We ran HSE06 on the fluorine–lutetium complex (FO–LuHf) in monoclinic HfO<sub>2</sub> (charge +1, spin 1/2, on the O site with 3 Hf at a mean 2.08 Å, about C1 symmetry, nucleus: O with 3 Hf at 2.04 to 2.16 Å, 2.83 Å from the atom with the most spin) and found that its isotropic ¹⁷O hyperfine constant A<sub>iso</sub> is -5.85 MHz, its electron–nuclear dipolar coupling constant T for ¹⁷O (A∥ = A<sub>iso</sub> + 2T) is -6.49 MHz, its ¹⁷O NQCC is -1.06 MHz, its asymmetry parameter η is 0.86, its atomic spin population (Voronoi partitioning) is 0.036 electrons and its site-projected net spin of s character (PAW sphere) is 0.001 electrons.
We ran GGA-PBEsol on Al substituting for Ru at the Σ7 (321)[-111] symmetric tilt grain boundary in CsCl-type RuAl (1 antisite/1.00 nm²) (remark: not checked against measurements) and found that its energy change on moving the solute from a substitutional site in bulk RuAl to the most stable segregation site is -0.52 eV.
When aqueous Al-N scission with HBr as the etching species (Al(OH)<sub>2</sub>(H<sub>2</sub>O)-NHAl(OH)<sub>2</sub>(H<sub>2</sub>O) cluster for AlN) (extra explicit H2O: 3, etchant: 1 mol/L, preassociated, pathway: metal binds incoming ligand first) is calculated with ωB97M-V/SMD//B3LYP-D4 (remark: this method missed its lab check; the change with temperature is unreliable; the metal has fewer neighbors than in many solids, so may react far more easily than its film; the metal may hold too few waters; ωB97M-V's barriers on metals are below measured ones; forms with a further bridge, which can be much lower, were left out), the Gibbs energy of activation at 80 °C taken as the largest increase from the reactants or any preceding minimum is 78.5 kJ/mol and the log10 of the reaction rate per bond in 1/s from the Eyring equation at 80 °C with the preassociated etchant complex at 1 M is 1.2.
When nitrogen at an interstitial site (N<sub>i</sub>) in monoclinic O<sub>2</sub>Zr (P2<sub>1</sub>/c) (spin-polarized, total moment 0 μB at charge state +1 and 1 μB at charge state 0, not the lowest-energy structure but a metastable one at charge state +1) is calculated with r²SCAN + one-dimensional multiphonon theory with HSE06 coupling (remark: a lower electronic state was found; one charge is never the lowest (negative U); one vibration describes it poorly; from an extrapolated curve; other routes probably dominate; such values missed their lab check badly, and real capture can be far faster), the electron capture cross section by direct multiphonon emission at room temperature for the defect in charge state +1 is 1.2e-20 cm².
We ran r²SCAN with a full core hole on an O atom (of a hydroxyl; neighbours Zn at 2.05 Å (which has 5 O), Zn at 2.08 Å (5 O), In at 2.34 Å (5 O); H at 0.973 Å; 0.97 Å from the defect) at interstitial H (charge +1; as a hydroxyl; nearest metals Zn at 2.5 Å, Zn at 2.6 Å, In at 2.7 Å, Zn at 2.9 Å and Zn at 3.0 Å) in amorphous InGaZnO<sub>4</sub> generated with a cooling rate of 3 K/ps (smeared by 1 eV, energy axis anchored to the peak position measured for ZnO) (remark: such values missed their lab check; a learned potential made the glass) and found that its photon energy at which the O K-edge absorption cross section first reaches 0.25 Mb is 533.34 eV, its centre of gravity of the oxygen K-edge X-ray absorption spectrum over 528–548 eV is 539.18 eV, its position of the 1st of 2 absorption peaks at the O K edge is 536.5 eV and its photon energy of O K-edge absorption peak 2 of 2 is 544.4 eV.
We ran transition-state theory on RPBE//r²SCAN+rVV10 on the ligand transfer F* + SiCl3(CH3) → Cl* + SiFCl2(CH3), which hands Cl to a top Al atom (originally bonded to 5 F) on α-AlF<sub>3</sub>(01-12), five-coordinated site (1.92 nm² surface cell) (remark: r2SCAN+rVV10 missed its lab check on barriers; this method's largest rise lies between other states) and found that its log10 of the pseudo-first-order rate constant in s⁻¹ per free site, from the gas at 1 Torr and 150 °C is -9.7, its log10 of the pseudo-first-order rate constant in s⁻¹ per free site, from the gas at 1 Torr and 250 °C is -7.8 and its log10 of the pseudo-first-order rate constant in s⁻¹ per free site, from the gas at 1 Torr and 350 °C is -6.6.
When the pre-reactive complex for the protonolysis reaction Sc(NH<sub>2</sub>)Br<sub>2</sub> + NH<sub>3</sub> → Sc(NH<sub>2</sub>)<sub>2</sub>Br + HBr in the gas phase (spin-zero state) is calculated with PBE0-D3(BJ)//ωB97X-D3(BJ) (remark: not checked against measurements), the ΔH(298 K) relative to separated reactants is -135.9 kJ/mol.
We ran RPBE//rev-vdW-DF2 on the bond-breaking step HCOOH* → CHOH* + oxygen adatom on ruthenium (10-15) with a preadsorbed CO density of 8.9 nm⁻² (surface cell area 1.35 nm²) (remark: the layer rearranges into a higher form than its reference, and a lower one may exist; the barrier may be too high, as the path starts above the reactants' lowest state; the search may have missed a lower arrangement of the layer; the reactant is unbound in this method, so this means little) and found that its transition-state energy relative to the adsorbed reactant is 1.77 eV.
We ran HSE06 on a manganese-for-aluminum substitution (MnAl) in AlN (charge -1, spin 5/2, about C3v symmetry, nucleus: Al with 4 N at 1.84 to 1.91 Å, 3.08 Å from the atom with the most spin, mean of 3 alike) (remark: the isotropic part lacks core polarization) and found that its smallest-magnitude principal value of the ²⁷Al hyperfine tensor is 1.08 MHz, its aluminum-27 A-tensor principal value ranked second by magnitude is 1.42 MHz and its largest-magnitude principal component of A(²⁷Al) is 3.04 MHz.
We ran PBEsol (partly with r²SCAN force constants) + T-matrix and Boltzmann transport on a lead-for-indium substitution (PbIn) in bixbyite In<sub>2</sub>O<sub>3</sub> (indium site of C2 point symmetry, charge q = +1, scattering from mobile carriers omitted, [defect] = 1 × 10²⁶ m⁻³) (remark: the same calculation in r2SCAN missed its lab check on dopants that give free carriers; the defect's scattering is probably a little low) and found that its phononic thermal conductivity k<sub>ph</sub> at 200 K is 19.3 W/(m K), its phononic thermal conductivity k<sub>ph</sub> at 400 K is 8.68 W/(m K) and its phononic thermal conductivity k<sub>ph</sub> at 600 K is 5.86 W/(m K).
We ran optB88-vdW//rev-vdW-DF2 on TiF4 adsorbed on Al-terminated Al3Ti(110) precovered with 7.1 CH3 per nm² (1.4 nm² cell) (remark: the layer has a lower arrangement that the search missed; the search may have missed a lower arrangement of the layer; the layer is metastable; a rough estimate, and no saddle) and found that its penetration energy of the molecule through the preadsorbed layer vs. gas phase is 0.42 eV.
We ran r²SCAN+rVV10 on the reaction La-O-H* + Sn(NMe2)4 → La-O-Sn(NMe2)3* + HNMe2 (next cycle's ligand exchange; following O-H* + LaCp3 → O-La(C5H5)2* + CpH and then O-La(C5H5)2* + H2O → O-La(C5H5)(OH)* + CpH and then O-La(C5H5)(OH)* + H2O → O-La(OH)2* + CpH; the grafted La is bonded to two O and two OH of the surface) on α-cristobalite SiO2(101) with 4.9 single silanols per nm² (1.63 nm² cell) (remark: the reference surface relaxed to a lower form; the starting fragment isn't quite the equation's) and found that its d_Sn–O (newly formed bond, final state) is 2.02 angstrom.